Simulation summary

## wurtzite AlN with Zn on 8.33% of the cation sites and Hf on 8.33% of the cation sites, (0001) film at +1% biaxial strain, one quasi-random Al40Zn4Hf4N48 cell
r2SCAN+rVV10 results
remark: the same calculation in HSE06 missed its lab check
theoretical band-gap energy (counting any defect levels): 2.90 eV

## vacancy-compensated Sc-doped Pca2₁ ZrO2, Sc on 6.25% of cation sites and vacancies on 1.56% of O sites, epitaxial constraint: polar phase (111), biaxial strain -3%, orientation of lowest energy for this phase, 1 SQS, Zr30Sc2O63
DFT (PBEsol) results
remark: not checked against measurements
theoretical band-gap energy (counting any defect levels): 3.36 eV

## erbium-doped tetragonal HfO2 (space group P42/nmc) with Er on 6.25% of its cation sites and compensating vacancies on 1.56% of its O sites, epitaxial constraint: polar phase (001), biaxial strain 0%, orientation of lowest energy for this phase, 1 SQS, Hf30Er2O63
HSE06 on r2SCAN+rVV10 geometries results
remark: not checked against measurements; the tetragonal cell is distorted, and is tetragonal only on average; 4f levels left out
theoretical band-gap energy (counting any defect levels): 6.10 eV

## α-PbO2-type TiO2 with 1 Ge substituted for Ti per 16 formula units, SG C2, stress = 0
HSE06 on r2SCAN+rVV10 geometries results
remark: not checked against measurements; the α-PbO2-type cell's phonons weren't tested
theoretical band-gap energy: 4.04 eV

## t-phase ZrO2 (P42/nmc) doped with 3.12% Gd (cation-site basis) and 1.56% F (anion-site basis), no applied stress, one SQS realization with cell contents Zr31GdO63F
HSE06 on r2SCAN+rVV10 geometries results
remark: not checked against measurements; 4f levels left out
theoretical band-gap energy (counting any defect levels): 5.68 eV

## rutile cell of 8 TiO2 formula units with 1 Ti replaced with Mg and 1 O atom removed, film orientation: (001), biaxial strain: 0%, space group: Cm, configuration: lowest in energy found
HSE06 on r2SCAN+rVV10 geometries results
remark: not checked against measurements
theoretical band-gap energy: 3.78 eV

## ZrO2:Bi (18.8 cat%) in the monoclinic P21/c phase with compensating V_O on 4.69% of sites, no applied stress, one SQS realization with cell contents Zr26Bi6O61
HSE06 hybrid DFT results
remark: not checked against measurements
theoretical band-gap energy (counting any defect levels): 3.33 eV

## wurtzite-type GaN with scandium substituted on 50% of the cation sites, (0001) film, equibiaxial strain 0%, one SQS realization (Ga24Sc24N48), lowest unconstrained path found for polarization switching in 48 f.u.
HSE06 on r2SCAN+rVV10 geometries results
theoretical band-gap energy (at the transition state): 3.53 eV

## wurtzite-type Al0.67Sc0.33N with indium substituted on 16.7% of the cation sites, no applied stress, one SQS realization with cell contents Al24Sc16In8N48
HSE06 on r2SCAN+rVV10 geometries results
remark: this method missed its lab check
theoretical band-gap energy (counting any defect levels): 3.89 eV

## ZrO2:Mn (6.25 cat%) in the monoclinic P21/c phase with compensating V_O on 3.12% of sites, no applied stress, one SQS realization with cell contents Zr30Mn2O62
r2SCAN+rVV10 results
remark: not checked against measurements
theoretical band-gap energy (counting any defect levels): 2.17 eV

## a stack of MoS2, WS2 and MoS2 (bottom to top) in AbA BcB CbC stacking, sites lettered from the bottom, anions in capitals, strained to a common lattice
HSE06 on r2SCAN+rVV10 geometries results
remark: not checked against measurements
theoretical band-gap energy: 1.44 eV

## monoclinic P21/c Hf0.5Zr0.5O2 co-doped with Al (12.5%) and Nb (12.5%) on the cation sublattice, no applied stress, one SQS realization with cell contents Hf12Zr12Al4Nb4O64
HSE06 hybrid DFT results
remark: not checked against measurements
theoretical band-gap energy (counting any defect levels): 4.62 eV